| crystal | symmetry | case | functional | remark | formation energy [eV] |
|---|---|---|---|---|---|
| AlN4ScY2 | R3m | neutral Al vacancy, supercell size: 32 atoms, reference: pure elements | DFT-PBEsol | doubtful | 7.5 |
| C2K2Pt | P-3m1 | neutral Pt vacancy, supercell size: 30 atoms, reference: pure elements | DFT-PBEsol | - | 2.0 |
| Si4TaTi | F222 | neutral Ti vacancy, supercell size: 36 atoms, reference: pure elements | PET-OMAD-S (machine-learned potential) | - | 4.0 |
| ordered Si1.5Ge0.5C | P21 | neutral Ge vacancy, supercell size: 24 atoms, reference: pure elements | DFT-r2SCAN | - | 1.6 |
| ZrSiS | P4/nmm | neutral S interstitial, 24-atom cell, from the pure elements | RPBE | doubtful: it includes the strain energy of another functional's geometry | 5.3 |
| SSeW | P-6m2 | neutral S vacancy (site 1 of 2), supercell size: 48 atoms, reference: pure elements | r2SCAN+D3(BJ) | - | 3.8 |
| MoN2Nb | P-6m2 | neutral Mo vacancy, supercell size: 36 atoms, reference: pure elements | DFT-PBEsol | doubtful: it includes the strain energy of another functional's geometry | -1.0 |
| ordered WGe0.25Si1.75 | Amm2 | neutral Si vacancy (site 4 of 5), supercell size: 24 atoms, reference: pure elements | DFT (LDA) | doubtful: it includes the strain energy of another functional's geometry | 3.0 |
| In3AlP3Sb | R3m | neutral Sb vacancy, 32-atom cell, from the pure elements | MACE-MPA-0+D3(BJ) (machine-learned potential) | - | 0.2 |
| Pt2Si2Y | P4/nmm | neutral Pt on the Si site (5-fold site), supercell size: 30 atoms, reference: pure elements | PET-OMat-S (machine-learned potential) | - | 1.6 |
| HfO6SnZn2 | R3 | neutral Sn on the Zn site (site 2 of 2), supercell size: 40 atoms, reference: pure elements | DFT-PBE | - | 1.9 |
| MgZnO2 | P3m1 | neutral Mg vacancy (site 3 of 4), 48-atom cell, from the pure elements | DFT-PBE | doubtful: it includes the strain energy of another functional's geometry | 8.5 |